Simulation summary

Within r2SCAN+rVV10, a phosphorus-for-boron substitution in NiB [Cmcm, orthorhombic] (1 in 12) is found to have a near-Fermi-level density of states (DOS, window half-width ≈ 0.4 eV) of 0.347 states/eV per atom.
A neutral oxygen interstitial defect in Ga6PAs2Sb3 [P3m1, trigonal] (48-atom cell) was studied in hybrid DFT (HSE06), where its calculated energy gap between occupied and unoccupied states equals 0.077 eV.
Within PET-MAD-S 1.6 (machine-learned potential), AgCu2Al2 [P4/mbm, tetragonal] is found to have a V/N of 14.2 Å³ per atom.
A sulfur-for-fluorine substitution in Cs3TeO3F3 [R3, rhombohedral] (1 in 9) was studied in HSEsol, where its calculated largest gap near EF equals 2.051 eV, its calculated energy gap between occupied and unoccupied states equals 2.051 eV, its net magnetic moment of the simulation cell (spin only) equals 1 μ_B and its highest spin magnetic moment among all atomic sites equals 0.463 μ_B.
Within hybrid DFT (HSE06), a neutral vacancy on the germanium sublattice in ordered Sn0.5Ge0.25Si0.25 [I-42d, tetragonal] (32-atom cell, from the pure elements) (remark: doubtful: it includes the strain energy of another functional's geometry) is found to have a formation energy E_f of 2.32 eV.
FePt2Ni2 [R3m] was studied in PET-OMat-S (machine-learned potential), where its bulk modulus K equals 203 GPa.
Ti2RuNiGe2 (100) [Pmn21, orthorhombic] (11.4 Å film) was studied in DFT-PBEsol, where its E_vac − EF equals 4.41 eV.
Within DFT (r2SCAN), Cs4Ca4AsPSb2 [I4mm, tetragonal] (remark: doubtful) is found to have a hole effective mass (harmonic mean over directions) of 1.696 m0.
Within DFT-PBEsol, CaCo2SiP [I4mm] (remark: without LO-TO splitting) is found to have a maximum zone-center phonon frequency (no LO-TO splitting) of 393 cm-1.
A 2D sheet of ordered WSe0.5Te1.5 [P2/m, monoclinic] (2 layers) was studied in hybrid DFT (HSE06), where its conduction-band effective mass equals 0.47 m0.
Within DFT-PBEsol, neutral antisite lithium on the iridium sublattice in LiIrF6 [R-3, rhombohedral] (32-atom cell) is found to have a near-Fermi-level density of states (DOS, window half-width ≈ 0.4 eV) of 0.400 states/eV per atom, a spin polarization around the Fermi energy of -78.51 %, a net magnetic moment of the simulation cell (spin only) of 4 μ_B and a highest spin magnetic moment among all atomic sites of 1.081 μ_B.
Hf3ZrS2Se6 [Pm, monoclinic] was studied in HISS, where its conduction-band effective mass equals 0.51 m0.
A 2D sheet of Mo2SSe2Te was studied in HISS (remark: doubtful), where its VBM depth below vacuum equals 5.48 eV.
A 2D sheet of TiSn4S5Se5 [Cm, monoclinic] (2 layers) was studied in r2SCAN+rVV10 (remark: doubtful), where its electron affinity χ equals 5.77 eV.
Neutral antisite silver on the chlorine sublattice in Cs2AgPbCl6 [I4/m, tetragonal] (40-atom cell) was studied in DFT-PBEsol, where its near-Fermi-level density of states (DOS, window half-width ≈ 0.4 eV) equals 0.153 states/eV per atom.
Pt substituting for Co in Nb2Fe3Co [R-3m] (1 in 4) was studied in PBEsol+DMFT, where its largest long-lived d-shell local moment in the paramagnetic state equals 0.972 μ_B and its largest instantaneous d-shell moment m_inst equals 2.061 μ_B.